First-principles data

β-Si3N4 in P63/m, S on N's site, site 2c at 1/3 2/3 0.25 | hybrid DFT (HSE06) | transition level above valence band (+1/-1) 3.93 eV | transition level below conduction band (+1/-1) 1.84 eV
sphalerite (ZnS), Na-for-Zn substitution neighboring a vacancy on the Zn sublattice | hybrid DFT (HSE06) (remark: the host may rearrange around Na_Zn–v_Zn(0); Na_Zn–v_Zn can rearrange into a lower defect) | net spin moment (charge 0) 1 μB
BaSm2PtO5 in P4/mbm, V on Pt's site | r2SCAN with HSE06 band edges | zero phonon line (hole capture at charge 0) 2.27 eV | relaxation energy (hole capture at charge 0) 0.80 eV | mean phonon energy (hole capture at charge 0) 69 meV | lower bound on the Huang Rhys factor (hole capture at charge 0) 11.6 | classical barrier to nonradiative capture (hole capture at charge 0) 0.68 eV | emission peak if radiative (hole capture at charge 0) 1.48 eV
NaGaO2 in No. 33, vacancy on the O sublattice, site 4a at 0.04 0.59 0.36 | r2SCAN with HSE06 band edges (remark: further charges may be stable) | transition level above valence band (+2/0) 2.10 eV | transition level below conduction band (+2/0) 2.56 eV
CaFe2O(BO3)2 in No. 155, (10-14)-oriented surface, O termination above Fe | r2SCAN+U | filled surface states above valence top 0.54 eV | empty surface states below conduction bottom 0.32 eV | tensile surface stress averaged over directions 0.6 N/m
Ca4EuO(BO3)3 in No. 8, vacancy-mediated Ca self-diffusion, ion charge: 2, path: the easiest | r2SCAN on a learned potential's paths | migration barrier 0.75 eV
NbSiSb in No. 129, neutral vacancy on the Si sublattice, Si-rich | DFT (r2SCAN) | formation energy 2.49 eV
Cu3SiO4 in No. 121, (112)-oriented surface, 3 O termination above Cu3Si | DFT (r2SCAN) | work function 5.31 eV